Calculated properties

Mg1 O6 Zn5 (R3, #146), V$_\text{Zn}$ (q = 0) center (site 2 of 3), simulation box of 24 atoms by PBE -> mean outward NN displacement Δr around the defect 0.273 Å, maximum host-atom displacement Δr$_{max}$ 0.356 Å
In3 S1 Se1 Te1 (Cm, #8), S$_\text{Se}$ (q = 0) center (site 2 of 2), simulation box of 36 atoms by PBE+D3(BJ) -> mean outward NN displacement Δr around the defect -0.034 Å, maximum host-atom displacement Δr$_{max}$ 0.043 Å
Ag1 Al5 S8 (F-43m, #216), V$_\text{S}$ (q = 0) center (next to 4 Al), simulation box of 28 atoms by PBE -> mean outward NN displacement Δr around the defect 0.032 Å, maximum host-atom displacement Δr$_{max}$ 0.475 Å
P3 Sn1 (R-3m, #166), V$_\text{P}$ (q = 0) center, simulation box of 32 atoms by PBE -> mean outward NN displacement Δr around the defect 0.091 Å, maximum host-atom displacement Δr$_{max}$ 0.774 Å
Ge1 N4 Si1 Sn1 (P2$_1$/m, #11), N$_\text{Ge}$ (q = 0) center, simulation box of 28 atoms by PBE -> mean outward NN displacement Δr around the defect -0.088 Å, maximum host-atom displacement Δr$_{max}$ 0.472 Å
Al7P6As (Cm), neutral Al vacancy (site 4 of 7), 42-atom cell by PBEsol -> mean outward NN displacement Δr around the defect -0.224 Å, maximum host-atom displacement Δr$_{max}$ 0.441 Å
C1 N1 Ti2 (R-3m, #166), N$_\text{C}$ (q = 0) center, simulation box of 32 atoms by LDA -> mean outward NN displacement Δr around the defect 0.001 Å, maximum host-atom displacement Δr$_{max}$ 0.018 Å
Ge2 Mo1 Si4 W2 (Cm, #8), V$_\text{Si}$ (q = 0) center (next to 2 Ge, 3 Si and 5 W), simulation box of 27 atoms by PBEsol -> mean outward NN displacement Δr around the defect -0.031 Å, maximum host-atom displacement Δr$_{max}$ 0.144 Å
LaAuAl3 (I4mm), neutral La vacancy, 25-atom cell by PBE -> mean outward NN displacement Δr around the defect -0.008 Å, maximum host-atom displacement Δr$_{max}$ 0.102 Å
Pt1 Se4 Ti1 (P-3m1, #164), V$_\text{Ti}$ (q = 0) center, simulation box of 36 atoms by PBE+D3(BJ) -> mean outward NN displacement Δr around the defect -0.060 Å, maximum host-atom displacement Δr$_{max}$ 0.228 Å
S1 Se1 W1 (R3m, #160), S$_\text{Se}$ (q = 0) center, simulation box of 36 atoms by PBE+D3(BJ) -> mean outward NN displacement Δr around the defect -0.010 Å, maximum host-atom displacement Δr$_{max}$ 0.037 Å
Cd1 Sb2 Sn1 (R3m, #160), Cd$_\text{Sb}$ (q = 0) center (next to 3 Cd and 1 Sn), simulation box of 28 atoms by PBEsol -> mean outward NN displacement Δr around the defect 0.002 Å, maximum host-atom displacement Δr$_{max}$ 0.533 Å
BaS2 (C2/c), neutral S vacancy, 24-atom cell by r2SCAN -> mean outward NN displacement Δr around the defect -0.506 Å, maximum host-atom displacement Δr$_{max}$ 0.509 Å
Be5 Hf1 (P6/mmm, #191), Be$_\text{Hf}$ (q = 0) center, simulation box of 54 atoms by PBE -> mean outward NN displacement Δr around the defect -0.038 Å, maximum host-atom displacement Δr$_{max}$ 0.237 Å
MgZn2-type HfAl$_2$, V$_\text{Hf}$ (q = 0) center, simulation box of 36 atoms by r2SCAN -> mean outward NN displacement Δr around the defect 0.013 Å, maximum host-atom displacement Δr$_{max}$ 0.073 Å
Sc3Au3Ga8 (C2/m), neutral Au vacancy (10-fold site), 28-atom cell by PBE -> mean outward NN displacement Δr around the defect -0.138 Å, maximum host-atom displacement Δr$_{max}$ 0.450 Å
Hf2CN (R-3m), neutral C-on-N antisite, 28-atom cell by PBEsol -> mean outward NN displacement Δr around the defect -0.009 Å, maximum host-atom displacement Δr$_{max}$ 0.012 Å
Ga1 N3 Sc2 (P-3m1, #164), V$_\text{N}$ (q = 0) center (next to 3 Ga and 3 Sc), simulation box of 24 atoms by PBE -> mean outward NN displacement Δr around the defect 0.045 Å, maximum host-atom displacement Δr$_{max}$ 0.057 Å
Ba3 Hf1 O9 Zr2 (P2/m, #10), V$_\text{O}$ (q = 0) center (site 1 of 4), simulation box of 30 atoms by PBEsol -> mean outward NN displacement Δr around the defect 0.022 Å, maximum host-atom displacement Δr$_{max}$ 0.056 Å
ZnAl2O4 spinel (Fd-3m), neutral O vacancy, 28-atom cell by PBE -> mean outward NN displacement Δr around the defect -0.092 Å, maximum host-atom displacement Δr$_{max}$ 0.482 Å
CuAu-ordered GaAlAs2 (P-4m2), neutral As-on-Ga antisite, 64-atom cell by LDA -> mean outward NN displacement Δr around the defect 0.138 Å, maximum host-atom displacement Δr$_{max}$ 0.138 Å
ordered CuCl$_{0.5}$Br$_{0.5}$ (P2$_1$3, #198), Br$_\text{Cl}$ (q = 0) center, simulation box of 32 atoms by LDA -> mean outward NN displacement Δr around the defect 0.097 Å, maximum host-atom displacement Δr$_{max}$ 0.112 Å
N1 Ti1, V$_\text{Ti}$ (q = 0) center, simulation box of 32 atoms by PBE -> mean outward NN displacement Δr around the defect 0.041 Å, maximum host-atom displacement Δr$_{max}$ 0.062 Å
ordered Mg$_{0.8}$Zn$_{0.2}$O (R-3m, #166), V$_\text{O}$ (q = 0) center (site 3 of 3), simulation box of 40 atoms by r2SCAN -> mean outward NN displacement Δr around the defect 0.012 Å, maximum host-atom displacement Δr$_{max}$ 0.013 Å
GaAl3O6 (R3), neutral Al vacancy (site 2 of 3), 40-atom cell by PBEsol -> mean outward NN displacement Δr around the defect 0.177 Å, maximum host-atom displacement Δr$_{max}$ 0.230 Å
InAl4Sb5 (Cm), neutral Al vacancy (site 4 of 4), 30-atom cell by PBEsol -> mean outward NN displacement Δr around the defect -0.505 Å, maximum host-atom displacement Δr$_{max}$ 2.011 Å
Ge3Si (P3m1), neutral Si vacancy (site 1 of 3), 36-atom cell by PBE -> mean outward NN displacement Δr around the defect -0.256 Å, maximum host-atom displacement Δr$_{max}$ 0.273 Å
alpha-SnS, Sn$_\text{S}$ (q = 0) center, simulation box of 32 atoms by rVV10 -> mean outward NN displacement Δr around the defect 0.186 Å, maximum host-atom displacement Δr$_{max}$ 0.329 Å
cuprostibite (Cu$_2$Sb), V$_\text{Sb}$ (q = 0) center, simulation box of 24 atoms by r2SCAN -> mean outward NN displacement Δr around the defect -0.004 Å, maximum host-atom displacement Δr$_{max}$ 0.164 Å
TiSnTaS6 (P3m1), neutral Ti vacancy, 36-atom cell by PBE+D3(BJ) -> mean outward NN displacement Δr around the defect 0.014 Å, maximum host-atom displacement Δr$_{max}$ 0.111 Å
Hf1 Si6 Ta2 (C222, #21), V$_\text{Si}$ (q = 0) center (10-fold site), simulation box of 36 atoms by r2SCAN -> mean outward NN displacement Δr around the defect -0.014 Å, maximum host-atom displacement Δr$_{max}$ 0.163 Å
Mg2 O3 Zn1 (P-3m1, #164), V$_\text{O}$ (q = 0) center (next to 6 Mg), simulation box of 24 atoms by r2SCAN -> mean outward NN displacement Δr around the defect 0.014 Å, maximum host-atom displacement Δr$_{max}$ 0.014 Å